DFT results

Q: What does r2SCAN+rVV10//rev-vdW-DF2 give for the reaction Al(CH3CH(CH2)CH3)2* + RhF6* → Al(CH3CH(CH2)CH3)2F* + RhF5* on Al/Rh-terminated RhAl(110) (remark: this method puts whole depositions too far uphill)?
A: The reaction energy (each species adsorbed separately) is -4.13 eV.

Task: estimate the optB88-vdW//rev-vdW-DF2 result for the transfer of one CH₃N(CH₃)CH₂CHN(CH₃)CH₃ ligand from adsorbed Co(CH₃N(CH₃)CH₂CHN(CH₃)CH₃)Cl₂ onto the Al/Co-terminated CoAl(110) surface to leave adsorbed CoCl₂ (remark: this method puts whole depositions too far uphill).
Answer: reaction energy (each species adsorbed separately) -0.17 eV

Task: estimate the rev-vdW-DF2 result for splitting of chemisorbed SiCl₂N(CH₃)₂ into adsorbed SiClN(CH₃)₂ and a chlorine adatom on Si-terminated WSi₂(112) with the tetragonal structure (remark: not checked against measurements).
Answer: reaction energy (each species adsorbed separately) -0.08 eV

Task: estimate the rev-vdW-DF2 result for the reaction IrCp(CO)2* + O* → Ir(CO)2* + cyclo[CH(O)CHCHCHCH]* on Ir(211) (remark: this method puts whole depositions too far uphill; a pose with a barely broken bond is lower).
Answer: reaction energy (each species adsorbed separately) 0.08 eV